Simulation summary

non-crystalline In-Ga oxide of metal composition In:Ga = 2:1, O atom (bonded to 3 In and 1 Ga at 1.98 to 2.19 Å), quenched structure 5, no defects; r2SCAN with semicore states (remark: such values missed their lab check; a learned potential made the glass); ¹⁷O quadrupole coupling constant (C_Q) -2.14 MHz
amorphous oxide with a metal composition of In:Ga:Zn = 3:2:1, O atom (bonded to 3 In and 1 Ga; 3.30 Å from the defect) at interstitial H (charge -1; as a hydroxyl; nearest metals Ga at 2.4 Å, In at 2.7 Å, Ga at 2.8 Å, Ga at 3.0 Å and Ga at 3.0 Å); LAK on r2SCAN geometries (remark: such values missed their lab check; a learned potential made the glass; metals trap two of the electrons, and in HSE06 such forms are almost never as stable as charge +1); ¹⁷O quadrupole coupling constant (C_Q) 2.30 MHz
amorphous oxide with a metal composition of In:Ga:Zn = 2:3:1, O atom (bonded to 1 In, 1 Ga and 1 Zn; 2.84 Å from the defect) at interstitial H (charge -1; as H on metal; nearest metals In at 1.7 Å, Zn at 2.7 Å, Zn at 2.9 Å, Ga at 3.3 Å and Ga at 3.8 Å); LAK on r2SCAN geometries (remark: such values missed their lab check; a learned potential made the glass; usually not the lowest form at this charge; includes a lasting rearrangement of the glass); ¹⁷O quadrupole coupling constant (C_Q) 4.01 MHz
amorphous oxide with a metal composition of In:Ga:Zn = 5:1:6, O atom (bonded to 1 In and 3 Zn; 3.49 Å from the defect) (the lower in coupling of 2 such) at an O vacancy with one H 3.7 Å away (charge -1; as H on metal; the missing O was bonded to 2 In and 2 Zn; the metals nearest to the vacant site are Zn at 1.8 Å, In at 2.0 Å, Zn at 2.3 Å, In at 2.7 Å and In at 3.4 Å); HSE06 on r2SCAN geometries (remark: such values missed their lab check; a learned potential made the glass; it may ionize in a larger cell; metals trap two of the electrons, and in HSE06 such forms are almost never as stable as charge +1); ¹⁷O quadrupole coupling constant (C_Q) 1.45 MHz
non-crystalline In-Ga oxide of metal composition In:Ga = 1:2, O atom (bonded to 1 In and 2 Ga; 3.29 Å from the defect) at interstitial H (charge -1; as a hydroxyl; nearest metals Ga at 2.3 Å, Ga at 2.4 Å, Ga at 2.6 Å, Ga at 3.0 Å and In at 3.3 Å); LAK on r2SCAN geometries (remark: such values missed their lab check; a learned potential made the glass; metals trap two of the electrons, and in HSE06 such forms are almost never as stable as charge +1); ¹⁷O quadrupole coupling constant (C_Q) 4.21 MHz
amorphous oxide with a metal composition of In:Ga:Zn = 3:1:1, O atom (bonded to 1 In, 2 Ga and 1 Zn at 1.86 to 2.30 Å), quenched structure 7, no defects; LAK on r2SCAN geometries (remark: such values missed their lab check; a learned potential made the glass; the sign means little, as η is near 1); ¹⁷O quadrupole coupling constant (C_Q) -3.25 MHz
non-crystalline In-Zn oxide of metal composition In:Zn = 1:2, O atom (bonded to 1 In and 2 Zn; to 1 In and 3 Zn without the defect; 3.88 Å from the defect) at interstitial H (charge +1; as a hydroxyl; nearest metals Zn at 2.4 Å, Zn at 2.5 Å, Zn at 2.5 Å, In at 2.6 Å and Zn at 2.6 Å); HSE06 on r2SCAN geometries (remark: such values missed their lab check; a learned potential made the glass); ¹⁷O quadrupole coupling constant (C_Q) 3.99 MHz
amorphous oxide with a metal composition of In:Ga:Zn = 2:1:3, O atom (bonded to 2 In, 1 Ga and 1 Zn; 3.42 Å from the defect) at an O vacancy (charge +2; the missing O was bonded to 2 In and 1 Zn; nearest metals Zn at 2.4 Å, Zn at 2.6 Å, In at 2.7 Å, In at 3.0 Å and In at 3.1 Å); r2SCAN (remark: such values missed their lab check; a learned potential made the glass); ¹⁷O quadrupole coupling constant (C_Q) -3.01 MHz; η (EFG) 0.76
InGaZnO4 (amorphous, low density, 4.75 g/cm³), O atom (bonded to 1 In, 1 Ga and 1 Zn; 3.15 Å from the defect) at an O vacancy holding one H (charge +1; as H on metal; the missing O was bonded to 2 In and 1 Ga; nearest metals Ga at 1.7 Å, In at 2.2 Å, In at 2.3 Å, Ga at 3.0 Å and Zn at 3.1 Å); r2SCAN (remark: such values missed their lab check; a learned potential made the glass); ¹⁷O quadrupole coupling constant (C_Q) 5.65 MHz; η (EFG) 0.26
non-crystalline In-Ga oxide of metal composition In:Ga = 1:1, O atom (bonded to 2 In and 1 Ga at 1.88 to 2.08 Å), quenched structure 8, no defects; LAK on r2SCAN geometries (remark: such values missed their lab check; a learned potential made the glass); ¹⁷O quadrupole coupling constant (C_Q) 5.27 MHz
non-crystalline In-Ga oxide of metal composition In:Ga = 1:5, O atom (bonded to 1 In and 2 Ga at 1.81 to 2.12 Å), quenched structure 7, no defects; LAK on r2SCAN geometries (remark: such values missed their lab check; a learned potential made the glass); ¹⁷O quadrupole coupling constant (C_Q) 4.58 MHz
amorphous In-Zn oxide (In:Zn = 1:5), O atom (bonded to 1 In and 3 Zn at 1.98 to 2.28 Å), defect-free, quenched sample 6; LAK on r2SCAN geometries (remark: such values missed their lab check; a learned potential made the glass; the sign means little, as η is near 1); ¹⁷O quadrupole coupling constant (C_Q) 2.63 MHz